Calculated properties

- Y₃PdGa₃Ge₂ (P6̄2m, no. 189): r²SCAN nearest neighbours (Pd–Ga) 2.67 Å, nearest neighbours (Ga–Ge) 2.74 Å, nearest neighbours (Y–Pd) 2.88 Å
- Li₂MgGeCl₆ (R3, no. 146): HSE06 theoretical least direct gap 4.91 eV, theoretical band gap with spin-orbit coupling 4.87 eV
- C12H8O10P2W2 (P-1): r²SCAN+rVV10 energy above hull 490 meV/atom, cohesive energy 5.35 eV/atom, density 2.68 g/cm³, formation energy with spin-orbit coupling -0.536 eV/atom
- LaCoPO (P4/nmm, no. 129): r²SCAN unscreened plasma energy of free electrons 3.38 eV, least unscreened plasma energy over polarisations 0.44 eV, lowest plasmon 14.92 eV, sunlight absorbed by an opaque piece 63 %, daylight through a 10 nm film 49 %, width of hyperbolic range 0.56 eV
- Zr2PdZn3 (Fmmm): r²SCAN states at the Fermi level per eV per atom of its element (Zr 4d) 0.97, states at the Fermi level per eV per atom of its element (Pd 4d) 0.20, states at the Fermi level per eV per atom of its element (Zn 3d) 0.013
- Y₂Zn₂Si₃ (Cmcm, no. 63): r²SCAN reflectance (450 nm) 53 %, reflectance (550 nm) 54 %, reflectance (633 nm) 57 %, reflectance (650 nm) 56 %
- Cr₂TiS₄ (C2/m, no. 12): HSE06 theoretical least direct gap 0.52 eV
- Fe3Pd12Zn (P4/mmm): r²SCAN states at the Fermi level per eV per atom of its element (Fe 3d) 0.36, states at the Fermi level per eV per atom of its element (Pd 4d) 0.61, states at the Fermi level per eV per atom of its element (Zn 3d) 0.011